{"compound": "intermetallic PdPt₃", "space_group": "R-3m", "method": "EAM (force field)", "lowest optical phonon at the zone centre (negative if imaginary) [cm⁻¹]": 52.52}
{"compound": "ordered TiSTe₀.₇₅Se₀.₂₅", "system": "sheet, ε_biax = +4.8% in plane", "method": "GGA-PBE", "work function [eV]": 4.80}